Crystal, Symmetry, Method, Frequency of the strongest IR mode [cm^-1], Intensity of the strongest IR band [km/mol], IR intensity summed over all modes [km/mol], Highest polar longitudinal optical phonon frequency [cm^-1]
RhBiS, "P2₁3, #198", DFT (r2SCAN), 169, 345, 723, 312
MnMg₃Se₄, "Pmn2₁, #31", r2SCAN+rVV10 and HSE06, 268, 556, 2065, 337
Sc₅La₃O₁₂, "Ia3̄d, #230", DFT (r2SCAN), 312, 7002, 19352, 701
AlAg₂AsSe₄, "I4̄, #82", r2SCAN+rVV10 and r2SCAN, 338, 641, 2158, 352
T2-Al₂MgC₂, -, DFT (r2SCAN), 659, 4034, 6911, 839
WYBa₂O₆, "P4₂/m, #84", r2SCAN+U and HSE06, 554, 2637, 11418, 702
In₂SiF₆, "Fmmm, #69", r2SCAN+rVV10 and r2SCAN, 740, 1030, 3998, 822
CsAs₃O₈, "C2/c, #15", DFT (r2SCAN), 499, 903, 7379, 895
MnUO4, Imma, r2SCAN+U and HSE06, 575, 1988, 5862, 778
pyrite-type MgSe2, Pa-3, DFT (r2SCAN), 233, 390, 810, 296
Mo₂ZnO₇, "P2₁, #4", DFT (r2SCAN), 779, 3085, 7909, 1011
AlCdCl₄, "P1̄, #2", r2SCAN+rVV10 and r2SCAN, 463, 316, 1095, 536
Ho₂Cs₃Br₉, "R3̄c, #167", r2SCAN+rVV10 and r2SCAN, 189, 338, 1026, 210
rutile germanium(IV) oxide, -, DFT (r2SCAN), 311, 933, 2480, 822
stannite Cu2ZnGeS4, I-42m, DFT (r2SCAN), 356, 509, 1676, 386
C₁₆H₁₄FeN₆S₄, "P1̄, #2", r2SCAN+rVV10 and HSE06, 3331, 3337, 12269, 3347